Relaxed structures from a DFT study of interstitial O near the interface of SiO2 on Si(001) (model 3)

They can include metastable forms and reference structures, such as a clean host or a free molecule. Learned potentials proposed many of the starting structures, and made any amorphous part.

A periodic cell (H6O70Si133, net moment 2 μB), relaxed in r2SCAN:
209
Lattice="10.8886 0 0 0 10.8886 0 0.5359 0.1607 30.0152" pbc="T T T"
O 2.775 8.235 0.177
O 8.289 2.752 0.283
Si 1.615 7.15 0.596
Si 3.915 9.355 0.592
Si 1.264 1.304 0.682
Si 4.399 4.137 0.687
Si 7.435 7.409 0.733
Si 9.11 9.147 0.714
Si 7.204 1.626 0.799
Si 9.422 3.822 0.813
Si 2.804 5.466 1.864
Si 5.564 8.24 1.924
Si 2.818 0.073 1.963
Si 8.304 5.563 1.967
Si 0.057 8.26 1.982
Si 5.65 2.804 2.134
Si 8.28 10.882 2.102
Si 0.04 2.651 2.158
Si 4.205 1.396 3.35
Si 1.478 4.116 3.312
Si 4.208 6.81 3.257
Si 1.445 9.608 3.336
Si 6.976 4.213 3.412
Si 9.697 6.823 3.376
Si 6.826 9.587 3.398
Si 9.619 1.309 3.5
Si 2.838 8.189 4.646
Si 2.835 2.764 4.702
Si 0.149 5.457 4.735
Si 5.54 5.514 4.735
Si 8.261 8.192 4.697
Si 5.519 0.052 4.776
Si 8.283 2.771 4.771
Si 0.128 10.88 4.816
Si 1.488 1.397 6.093
Si 6.907 1.408 6.105
Si 4.199 4.117 6.07
Si 9.676 4.1 6.102
Si 1.509 6.833 6.059
Si 6.918 6.85 6.09
Si 4.166 9.535 6.073
Si 9.619 9.518 6.103
Si 8.286 5.46 7.434
Si 11.008 8.16 7.435
Si 2.826 10.902 7.448
Si 11.016 2.732 7.476
Si 5.55 2.763 7.454
Si 2.849 5.473 7.45
Si 5.546 8.201 7.453
Si 8.274 10.914 7.456
Si 4.192 1.385 8.784
Si 9.643 1.367 8.829
Si 1.501 4.09 8.807
Si 6.936 4.101 8.805
Si 4.211 6.824 8.823
Si 9.659 6.798 8.792
Si 1.462 9.532 8.795
Si 6.904 9.56 8.812
Si 8.278 8.158 10.126
Si 2.862 2.732 10.177
Si 8.277 2.735 10.19
Si 11.014 5.429 10.156
Si 5.585 5.452 10.175
Si 2.828 8.188 10.171
Si 5.537 10.938 10.159
Si 11.005 10.877 10.179
Si 1.507 1.349 11.515
Si 6.873 1.398 11.544
Si 4.243 4.082 11.54
Si 9.667 4.083 11.538
Si 1.493 6.77 11.508
Si 6.954 6.805 11.527
Si 9.619 9.494 11.497
Si 4.18 9.584 11.513
Si 10.957 8.079 12.83
Si 5.564 8.207 12.803
Si 8.21 10.843 12.812
Si 11.043 2.699 12.859
Si 2.895 5.445 12.883
Si 8.312 5.439 12.917
Si 2.84 10.913 12.943
Si 5.56 2.76 12.991
Si 9.593 1.307 14.083
Si 1.432 9.421 14.128
Si 1.555 4.041 14.211
Si 4.263 6.879 14.195
Si 6.878 9.505 14.23
Si 6.967 4.142 14.347
Si 9.663 6.771 14.317
Si 4.2 1.382 14.373
Si 10.884 10.731 15.389
Si 2.814 8.162 15.53
Si 8.369 2.66 15.558
Si 11.097 5.366 15.582
Si 5.747 5.744 15.629
Si 8.255 8.174 15.604
Si 3.047 2.958 15.73
Si 5.566 10.853 15.665
O 1.078 0.835 16.117
Si 10.132 3.613 16.783
Si 7.245 1.094 16.907
Si 4.21 4.605 16.85
Si 1.784 6.539 16.882
Si 4.016 9.585 16.928
Si 9.396 9.72 16.885
Si 0.844 1.979 17.244
O 2.354 2.588 17.221
Si 6.908 7.104 17.197
O 3.009 5.586 17.408
O 8.345 10.871 17.41
H 3.107 10.534 17.629
O 4.981 3.943 18.113
O 6.664 1.887 18.2
H 9.808 3.996 18.167
O 1.066 7.177 18.188
O 9.979 8.944 18.199
Si 5.425 8.501 18.422
O 0.344 1.234 18.579
O 7.569 4.331 18.648
Si 6.295 3.333 18.826
O 9.545 6.378 18.87
Si 10.594 7.626 18.931
Si 7.977 5.893 18.964
O 6.046 9.803 19.224
O 4.89 7.473 19.585
Si 10.955 1.231 20.176
O 5.892 3.112 20.356
O 11.009 8.073 20.421
O 9.364 1.2 20.514
O 7.587 6.068 20.512
O 4.676 0.785 20.666
O 0.725 2.582 20.74
Si 5.692 10.419 20.699
O 0.697 10.726 20.727
O 3.307 2.981 20.944
Si 4.747 2.321 21.193
Si 4.697 7.657 21.204
O 7.052 10.978 21.335
Si 10.897 9.393 21.363
O 1.677 4.963 21.487
O 3.17 7.24 21.527
O 4.987 9.221 21.534
Si 8.617 0.258 21.625
Si 1.866 3.34 21.598
O 9.314 9.685 21.551
Si 7.118 5.938 22.06
O 5.713 6.753 22.072
Si 2.433 6.082 22.39
O 6.912 4.42 22.587
O 5.186 2.434 22.744
O 0.725 9.123 22.765
O 8.268 6.573 22.972
O 8.827 0.908 23.07
O 1.697 2.781 23.099
O 3.598 5.289 23.183
O 1.441 6.728 23.478
Si 6.196 3.377 23.606
H 2.113 3.235 23.84
Si 0.698 8.073 23.992
O 7.202 2.426 24.42
O 10.104 7.704 24.429
Si 8.153 1.108 24.533
Si 8.622 7.082 24.476
O 5.373 4.237 24.709
Si 4.032 5.129 24.726
O 7.511 8.155 24.84
O 7.385 10.675 24.994
O 1.45 8.742 25.233
O 2.791 4.274 25.353
O 4.246 6.552 25.44
O 9.39 1.488 25.51
O 8.69 5.76 25.457
Si 7.131 9.386 26.037
H 2.942 10.626 26.007
O 5.529 8.876 26.074
O 0.743 2.805 26.156
Si 2.193 9.455 26.47
Si 10.16 2.297 26.647
Si 2.015 3.668 26.626
Si 4.6 7.682 26.57
O 8.339 8.6 26.858
O 9.333 3.644 27.033
Si 8.928 5.226 26.954
O 3.201 8.336 27.098
O 3.033 2.707 27.423
O 6.962 10.426 27.422
O 5.232 4.209 27.508
O 1.613 4.9 27.586
O 1.098 9.965 27.569
O 10.128 6.075 27.682
O 5.26 1.518 27.812
O 7.572 5.393 27.819
O 5.308 6.851 27.788
O 10.399 1.257 27.891
Si 4.488 2.887 28.081
Si 6.017 5.467 28.185
Si 6.105 0.303 28.474
Si 0.522 5.599 28.533
Si 11.02 10.797 28.548
O 9.891 9.802 29.182
O 1.295 6.793 29.318
H 7.699 7.324 29.317
O 5.059 10.216 29.284
O 7.069 1.021 29.578
O 10.888 4.503 29.609
H 2.293 2.408 29.699
O 4.335 3.173 29.682
O 5.874 5.306 29.815
O 0.942 0.328 29.902

A periodic cell (H6O70Si133, charge -2), relaxed in r2SCAN:
209
Lattice="10.8886 0 0 0 10.8886 0 0.5359 0.1607 30.0152" pbc="T T T"
O 2.803 8.199 0.183
O 8.29 2.715 0.265
Si 1.648 7.106 0.605
Si 3.936 9.332 0.588
Si 1.286 1.316 0.695
Si 4.426 4.06 0.665
Si 7.455 7.403 0.735
Si 9.146 9.128 0.725
Si 7.225 1.558 0.772
Si 9.41 3.794 0.804
Si 2.823 5.403 1.831
Si 2.827 0.046 1.95
Si 8.308 5.539 1.949
Si 5.577 8.222 1.919
Si 0.087 8.221 1.97
Si 5.68 2.75 2.107
Si 8.299 10.853 2.098
Si 10.912 2.632 2.157
Si 4.222 6.767 3.241
Si 4.215 1.372 3.343
Si 1.482 4.089 3.306
Si 1.457 9.582 3.337
Si 6.985 4.179 3.403
Si 9.706 6.797 3.365
Si 6.837 9.566 3.399
Si 9.626 1.279 3.513
Si 2.852 8.157 4.62
Si 2.844 2.74 4.688
Si 0.157 5.436 4.723
Si 5.551 5.479 4.717
Si 8.272 8.169 4.684
Si 5.527 0.03 4.768
Si 8.292 2.748 4.759
Si 0.142 10.857 4.809
Si 1.498 1.378 6.092
Si 6.91 1.394 6.103
Si 4.203 4.097 6.066
Si 9.682 4.08 6.098
Si 1.517 6.818 6.052
Si 6.925 6.826 6.08
Si 4.171 9.509 6.063
Si 9.626 9.499 6.099
Si 5.554 2.747 7.447
Si 8.293 5.443 7.424
Si 2.855 5.458 7.438
Si 11.014 8.145 7.425
Si 5.555 8.182 7.44
Si 2.835 10.882 7.436
Si 8.281 10.898 7.445
Si 0.135 2.717 7.466
Si 4.196 1.37 8.78
Si 9.646 1.357 8.825
Si 1.503 4.081 8.804
Si 6.938 4.091 8.803
Si 4.214 6.813 8.82
Si 9.663 6.785 8.787
Si 1.465 9.52 8.793
Si 6.907 9.548 8.806
Si 8.283 8.149 10.117
Si 2.866 2.722 10.166
Si 8.28 2.726 10.185
Si 5.589 5.445 10.17
Si 11.018 5.422 10.152
Si 2.831 8.179 10.166
Si 5.541 10.928 10.153
Si 11.009 10.87 10.173
Si 1.509 1.346 11.512
Si 6.873 1.392 11.546
Si 4.241 4.077 11.537
Si 9.668 4.081 11.538
Si 1.492 6.768 11.512
Si 6.955 6.805 11.525
Si 9.618 9.489 11.493
Si 4.182 9.579 11.514
Si 10.954 8.081 12.831
Si 5.569 8.209 12.805
Si 8.21 10.837 12.811
Si 11.048 2.699 12.854
Si 2.9 5.444 12.882
Si 8.313 5.442 12.916
Si 2.842 10.914 12.942
Si 5.557 2.76 12.991
Si 9.595 1.307 14.075
Si 1.428 9.427 14.132
Si 1.554 4.045 14.215
Si 4.271 6.879 14.199
Si 6.876 9.51 14.244
Si 6.961 4.15 14.347
Si 9.653 6.781 14.325
Si 4.196 1.386 14.383
Si 10.878 10.737 15.393
Si 8.367 2.663 15.54
Si 2.816 8.165 15.524
Si 11.094 5.376 15.58
Si 5.755 5.756 15.647
Si 8.239 8.174 15.63
Si 3.039 2.962 15.744
Si 5.563 10.862 15.681
O 1.058 0.847 16.134
Si 10.113 3.629 16.776
Si 7.248 1.118 16.916
Si 4.214 4.612 16.857
Si 1.783 6.547 16.881
Si 4.005 9.587 16.932
Si 9.39 9.729 16.891
O 2.334 2.599 17.232
Si 6.899 7.117 17.249
Si 0.819 1.996 17.256
O 3.006 5.591 17.407
O 8.342 10.886 17.415
H 3.082 10.541 17.606
O 4.997 3.968 18.12
H 9.749 4.017 18.148
O 6.704 1.945 18.201
O 1.068 7.195 18.182
O 9.987 8.964 18.201
Si 5.389 8.511 18.457
O 11.186 1.264 18.587
O 7.564 4.393 18.76
Si 6.303 3.37 18.864
O 9.556 6.405 18.884
Si 10.606 7.65 18.946
Si 7.981 5.956 19.07
O 5.994 9.828 19.239
O 4.846 7.488 19.613
Si 10.935 1.257 20.195
O 5.867 3.106 20.368
O 11.044 8.107 20.42
O 9.353 1.225 20.562
O 7.647 6.211 20.609
O 4.653 0.799 20.719
O 0.724 2.61 20.73
Si 5.665 10.428 20.734
O 0.7 10.756 20.721
O 3.296 3.002 20.994
Si 4.737 2.338 21.24
Si 4.667 7.663 21.249
O 7.045 10.981 21.321
Si 10.911 9.42 21.376
O 1.645 4.995 21.465
O 9.324 9.696 21.526
Si 1.842 3.378 21.613
O 3.127 7.27 21.563
O 4.95 9.234 21.552
Si 8.601 0.25 21.656
O 5.673 6.747 22.087
Si 7.159 6.054 22.186
Si 2.352 6.121 22.409
O 6.918 4.474 22.541
O 5.213 2.471 22.772
O 0.753 9.175 22.769
O 8.786 0.869 23.109
O 1.635 2.828 23.111
O 3.497 5.305 23.206
O 8.222 6.643 23.171
O 1.305 6.747 23.451
Si 6.233 3.459 23.591
H 2.051 3.264 23.864
Si 0.603 8.117 24.002
O 7.218 8.512 24.324
O 7.259 2.537 24.407
O 9.995 7.911 24.405
Si 8.138 1.174 24.572
O 5.375 4.309 24.676
Si 3.998 5.136 24.727
Si 8.431 7.45 24.738
O 1.464 8.706 25.228
O 7.292 10.863 25.159
O 2.811 4.223 25.375
O 9.434 1.542 25.479
O 8.605 5.882 25.486
O 4.156 6.549 25.456
Si 7.093 9.316 25.859
H 2.961 10.58 26.008
O 5.471 8.843 26.076
O 0.802 2.752 26.216
O 8.285 8.252 26.319
Si 2.184 9.426 26.47
Si 10.173 2.331 26.649
Si 4.564 7.656 26.591
Si 2.084 3.604 26.671
Si 8.94 5.301 26.924
O 9.375 3.703 26.982
O 3.168 8.31 27.147
O 3.143 2.636 27.411
O 5.354 4.12 27.494
O 1.076 9.988 27.534
O 7.043 10.144 27.473
O 5.396 1.414 27.738
O 1.684 4.819 27.656
O 10.203 6.079 27.657
O 5.297 6.774 27.763
O 10.352 1.268 27.893
O 7.637 5.391 27.904
Si 4.621 2.779 28.042
Si 6.063 5.423 28.181
Si 6.204 0.163 28.424
Si 0.555 5.561 28.534
Si 11.017 10.819 28.533
O 9.926 9.808 29.201
O 1.325 6.752 29.33
H 7.711 7.331 29.318
O 5.079 10.192 29.284
O 7.147 0.916 29.542
O 10.88 4.479 29.605
O 4.464 3.047 29.65
O 0.986 0.375 29.848
H 2.358 2.467 29.776
O 5.864 5.273 29.809

A periodic cell (H6O70Si133, charge -1, net moment 1 μB), relaxed in r2SCAN:
209
Lattice="10.8886 0 0 0 10.8886 0 0.5359 0.1607 30.0152" pbc="T T T"
O 2.825 8.203 0.186
O 8.343 2.722 0.271
Si 1.672 7.115 0.644
Si 1.286 1.275 0.732
Si 4.373 4.13 0.666
Si 9.143 9.112 0.747
Si 3.939 9.332 0.652
Si 7.252 1.599 0.795
Si 7.457 7.387 0.772
Si 9.472 3.771 0.865
Si 2.808 5.422 1.894
Si 2.833 0.042 1.996
Si 8.338 5.528 1.967
Si 0.09 8.224 1.984
Si 5.583 8.213 1.956
Si 5.673 2.798 2.073
Si 8.294 10.856 2.101
Si 0.051 2.598 2.214
Si 4.231 1.399 3.343
Si 1.482 4.085 3.349
Si 4.224 6.773 3.284
Si 6.991 4.182 3.409
Si 9.715 6.8 3.387
Si 1.454 9.577 3.367
Si 6.841 9.573 3.418
Si 9.621 1.259 3.543
Si 2.856 2.742 4.711
Si 5.561 5.478 4.736
Si 2.848 8.158 4.652
Si 8.276 8.173 4.699
Si 5.529 0.046 4.774
Si 8.286 2.743 4.77
Si 0.152 5.436 4.751
Si 0.139 10.845 4.839
Si 1.498 1.38 6.104
Si 6.908 1.396 6.12
Si 4.209 4.1 6.087
Si 9.672 4.079 6.112
Si 1.513 6.816 6.076
Si 6.926 6.832 6.093
Si 4.169 9.524 6.073
Si 9.623 9.493 6.125
Si 8.287 5.445 7.436
Si 11.008 8.14 7.447
Si 5.551 8.19 7.445
Si 2.83 10.886 7.45
Si 5.553 2.747 7.464
Si 11.02 2.718 7.474
Si 2.854 5.457 7.455
Si 8.276 10.898 7.46
Si 4.188 1.374 8.792
Si 9.642 1.359 8.833
Si 1.496 4.081 8.815
Si 6.933 4.095 8.813
Si 4.21 6.82 8.825
Si 9.653 6.783 8.804
Si 1.46 9.522 8.802
Si 6.899 9.551 8.817
Si 8.27 8.151 10.128
Si 2.857 2.723 10.178
Si 8.275 2.73 10.188
Si 11.007 5.418 10.159
Si 5.58 5.45 10.173
Si 2.824 8.181 10.172
Si 5.531 10.93 10.16
Si 11.002 10.87 10.178
Si 1.496 1.345 11.519
Si 6.864 1.4 11.542
Si 4.233 4.085 11.539
Si 9.657 4.08 11.547
Si 1.48 6.768 11.509
Si 6.94 6.805 11.533
Si 9.609 9.493 11.497
Si 4.169 9.582 11.518
Si 10.943 8.077 12.828
Si 5.547 8.208 12.807
Si 8.199 10.848 12.804
Si 11.032 2.694 12.861
Si 2.881 5.445 12.879
Si 8.298 5.441 12.92
Si 2.828 10.913 12.946
Si 5.553 2.771 12.987
Si 9.572 1.312 14.086
Si 1.41 9.422 14.13
Si 1.542 4.041 14.211
Si 4.234 6.886 14.197
Si 6.868 9.515 14.222
Si 9.642 6.778 14.321
Si 4.188 1.398 14.366
Si 6.948 4.156 14.357
Si 10.86 10.733 15.387
Si 2.784 8.167 15.54
Si 8.359 2.677 15.562
Si 11.081 5.367 15.572
Si 5.719 5.766 15.631
Si 8.231 8.187 15.606
Si 5.558 10.873 15.646
Si 3.033 2.965 15.735
O 1.057 0.849 16.095
Si 10.123 3.625 16.797
Si 7.229 1.112 16.903
Si 4.185 4.623 16.855
Si 1.743 6.541 16.895
Si 3.986 9.628 16.897
Si 9.374 9.728 16.893
Si 0.827 1.976 17.239
O 2.34 2.579 17.225
Si 6.865 7.141 17.196
O 2.974 5.591 17.416
O 8.326 10.887 17.412
H 3.073 10.591 17.572
O 4.963 3.961 18.113
O 6.648 1.915 18.189
H 9.825 4.035 18.18
O 0.984 7.141 18.195
O 9.945 8.957 18.213
Si 5.377 8.563 18.406
O 7.582 4.363 18.548
O 11.217 1.193 18.56
Si 6.311 3.384 18.795
Si 7.877 5.934 18.992
O 9.453 6.428 18.971
Si 10.54 7.637 18.968
O 6.015 9.867 19.201
O 4.763 7.583 19.561
Si 10.974 1.248 20.162
O 5.955 3.187 20.339
O 7.22 6.057 20.424
O 11.041 8.134 20.418
O 9.386 1.257 20.534
O 0.784 2.609 20.646
O 4.7 0.891 20.67
Si 5.67 10.489 20.674
O 0.708 10.766 20.775
O 3.356 3.077 20.957
Si 4.807 2.428 21.184
Si 4.649 7.742 21.192
O 7.053 0.119 21.312
O 1.656 5.016 21.387
Si 10.896 9.422 21.384
Si 1.878 3.4 21.532
O 3.115 7.325 21.548
O 4.914 9.325 21.504
Si 8.611 0.303 21.611
O 9.319 9.743 21.565
O 8.774 6.686 21.938
O 5.666 6.89 22.064
Si 7.201 6.232 22.196
Si 2.377 6.121 22.331
O 5.288 2.568 22.721
O 7.021 4.633 22.66
O 0.689 9.14 22.812
O 1.644 2.847 23.031
O 8.779 0.94 23.08
O 3.518 5.283 23.124
O 1.347 6.696 23.433
Si 6.266 3.561 23.575
H 2.062 3.285 23.779
O 7.39 6.947 23.787
Si 0.587 8.016 23.968
O 9.954 7.684 24.302
O 7.237 2.575 24.435
Si 8.109 1.222 24.515
O 5.349 4.318 24.69
Si 3.97 5.131 24.654
Si 8.523 7.21 24.864
O 7.235 10.805 24.968
O 2.765 4.244 25.32
O 1.295 8.57 25.309
O 4.097 6.575 25.354
O 9.326 1.47 25.56
O 8.779 5.816 25.686
O 5.5 8.847 25.768
H 2.769 10.572 25.792
O 8.058 8.408 25.897
Si 6.943 9.572 25.991
O 0.752 2.727 26.155
Si 4.584 7.678 26.426
Si 2.125 9.407 26.408
Si 2.025 3.612 26.601
Si 10.171 2.249 26.678
O 3.267 8.414 27.033
O 9.383 3.601 27.123
Si 8.966 5.174 27.134
O 3.08 2.657 27.371
O 5.248 4.191 27.465
O 6.93 10.242 27.479
O 1.598 4.83 27.57
O 5.418 6.866 27.576
O 1.123 9.938 27.577
O 5.336 1.479 27.775
O 10.402 1.188 27.894
O 10.133 6.026 27.904
Si 4.531 2.852 28.043
O 7.581 5.313 27.953
Si 5.996 5.468 28.149
Si 6.131 0.275 28.521
Si 0.599 5.52 28.624
Si 11.05 10.754 28.58
O 9.925 9.745 29.19
O 1.413 6.722 29.334
O 5.086 10.227 29.34
H 7.69 7.323 29.357
O 7.185 0.982 29.517
O 4.384 3.131 29.639
O 11.031 4.405 29.7
H 2.332 2.384 29.757
O 5.706 5.398 29.756
O 0.971 0.311 29.912

A periodic cell (H6O70Si133), relaxed in r2SCAN:
209
Lattice="10.8886 0 0 0 10.8886 0 0.5359 0.1607 30.0152" pbc="T T T"
O 2.828 8.187 0.183
O 8.321 2.701 0.275
Si 1.688 7.088 0.643
Si 1.288 1.239 0.717
Si 4.392 4.048 0.664
Si 3.948 9.306 0.655
Si 7.264 1.544 0.797
Si 7.449 7.352 0.789
Si 9.153 9.044 0.768
Si 9.43 3.754 0.903
Si 2.828 5.383 1.863
Si 2.841 0.026 1.988
Si 8.307 5.502 2
Si 0.099 8.177 1.996
Si 5.583 8.194 1.961
Si 5.67 2.727 2.079
Si 8.319 10.818 2.094
Si 0.055 2.577 2.193
Si 1.482 4.072 3.326
Si 4.216 6.75 3.266
Si 4.222 1.37 3.355
Si 6.959 4.151 3.409
Si 9.705 6.776 3.397
Si 1.45 9.562 3.354
Si 6.844 9.564 3.409
Si 9.628 1.242 3.529
Si 2.845 8.144 4.629
Si 2.849 2.737 4.699
Si 8.284 2.728 4.75
Si 0.156 5.42 4.74
Si 5.542 5.465 4.726
Si 8.273 8.17 4.692
Si 5.534 0.031 4.771
Si 0.139 10.835 4.826
Si 4.164 9.512 6.047
Si 1.487 1.381 6.084
Si 6.905 1.399 6.107
Si 4.19 4.102 6.078
Si 9.662 4.073 6.087
Si 1.505 6.817 6.058
Si 6.907 6.836 6.065
Si 9.614 9.498 6.114
Si 5.55 2.761 7.443
Si 2.843 5.469 7.442
Si 8.273 5.457 7.39
Si 11.004 8.149 7.426
Si 5.539 8.193 7.426
Si 2.828 10.885 7.408
Si 8.272 10.911 7.446
Si 11.008 2.724 7.452
Si 4.176 1.377 8.745
Si 9.629 1.383 8.818
Si 1.476 4.098 8.787
Si 6.919 4.136 8.78
Si 4.189 6.844 8.811
Si 9.628 6.794 8.758
Si 1.457 9.545 8.77
Si 6.883 9.568 8.787
Si 5.514 0.064 10.126
Si 2.846 2.728 10.12
Si 10.972 5.44 10.117
Si 8.263 8.173 10.082
Si 11.013 10.903 10.145
Si 8.264 2.787 10.151
Si 5.568 5.488 10.151
Si 2.804 8.212 10.156
Si 9.613 9.522 11.43
Si 1.496 1.387 11.498
Si 6.835 1.469 11.471
Si 4.204 4.096 11.469
Si 9.649 4.115 11.536
Si 1.417 6.805 11.461
Si 6.929 6.862 11.504
Si 4.151 9.622 11.499
Si 8.226 10.941 12.664
Si 2.801 5.431 12.763
Si 10.909 8.125 12.815
Si 5.546 8.274 12.79
Si 2.82 0.076 12.936
Si 11.041 2.737 12.853
Si 5.517 2.812 12.94
Si 8.289 5.502 12.883
Si 9.582 1.325 14.033
Si 4.149 6.854 14.016
Si 1.385 9.481 14.107
Si 6.898 9.709 14.099
Si 1.517 4.104 14.228
Si 6.939 4.19 14.278
Si 9.59 6.847 14.323
Si 4.151 1.484 14.367
Si 2.793 8.162 15.399
Si 10.829 10.755 15.403
Si 8.38 2.728 15.46
Si 5.597 5.748 15.475
Si 8.165 8.358 15.516
Si 5.635 0.165 15.601
Si 11.055 5.452 15.592
Si 3.004 3.025 15.782
O 0.998 0.9 16.119
Si 4.48 9.269 16.531
Si 6.244 7.664 16.627
Si 10.066 3.688 16.775
Si 7.3 1.286 16.936
Si 4.184 4.679 16.892
Si 1.776 6.625 16.864
Si 9.322 9.782 16.936
Si 0.77 2.023 17.266
O 2.284 2.624 17.257
O 2.974 5.658 17.433
O 8.335 0.112 17.468
H 3.991 9.543 17.907
H 9.528 4.06 18.099
O 1.055 7.312 18.149
O 6.882 2.252 18.197
O 5.028 4.138 18.178
O 9.863 8.937 18.241
O 11.18 1.21 18.584
Si 6.341 3.595 18.942
Si 6.197 8.047 18.884
Si 10.625 7.7 18.986
O 7.456 4.795 19.054
O 9.7 6.36 19.157
O 6.151 9.656 19.256
O 4.89 7.375 19.605
O 7.482 7.45 19.663
Si 8.239 6.03 19.796
Si 10.973 1.248 20.185
O 5.887 3.147 20.419
O 11.119 8.201 20.442
O 4.802 0.699 20.646
O 9.396 1.199 20.59
O 0.752 2.622 20.668
Si 5.785 10.3 20.709
O 0.776 10.808 20.827
O 3.339 2.822 21.063
Si 4.82 2.224 21.219
Si 4.754 7.542 21.217
O 1.76 4.921 21.425
O 8.293 5.736 21.385
O 7.127 10.865 21.385
Si 11.016 9.456 21.452
Si 1.884 3.296 21.593
O 3.228 7.205 21.609
O 5.116 9.092 21.581
Si 8.664 0.258 21.7
O 9.445 9.731 21.742
O 5.778 6.519 21.939
Si 2.464 6.014 22.382
Si 7.144 5.883 22.526
O 5.311 2.268 22.765
O 0.855 9.103 22.844
O 8.755 0.985 23.133
O 1.573 2.783 23.09
O 6.906 4.392 23.084
O 3.595 5.179 23.19
O 1.43 6.629 23.454
O 7.624 6.88 23.703
Si 6.104 3.206 23.819
H 1.871 3.27 23.866
Si 0.714 7.974 23.992
O 10.063 7.628 24.278
Si 8.13 1.054 24.613
O 7.092 2.287 24.699
Si 3.887 4.968 24.752
O 5.074 3.894 24.856
Si 8.681 7.108 24.898
O 7.366 10.548 24.956
O 2.541 4.285 25.348
O 1.382 8.505 25.348
O 4.218 6.392 25.427
O 9.356 1.338 25.625
O 8.867 5.665 25.622
O 5.578 8.668 25.782
O 8.128 8.219 25.949
H 2.881 10.483 25.868
Si 7.011 9.397 26.04
O 0.771 2.602 26.254
Si 4.645 7.539 26.49
Si 2.207 9.328 26.47
Si 2.028 3.517 26.674
Si 10.184 2.131 26.752
O 9.391 3.494 27.146
Si 9.05 5.081 27.115
O 3.326 8.289 27.059
O 3.217 2.598 27.251
O 5.404 4.109 27.489
O 6.973 10.126 27.49
O 1.187 9.867 27.613
O 5.475 6.78 27.662
O 5.416 1.402 27.758
O 1.692 4.659 27.752
O 10.262 5.951 27.77
O 7.69 5.318 27.942
O 10.405 1.078 27.965
Si 4.624 2.785 28.016
Si 6.107 5.39 28.204
Si 6.179 0.192 28.525
Si 11.085 10.647 28.628
Si 0.641 5.477 28.655
O 9.962 9.62 29.195
O 1.43 6.715 29.317
O 5.106 10.171 29.326
H 7.698 7.296 29.368
O 7.236 0.899 29.512
O 4.39 3.08 29.599
H 2.297 2.3 29.673
O 10.952 4.449 29.741
O 5.826 5.283 29.801
O 0.985 0.213 29.963
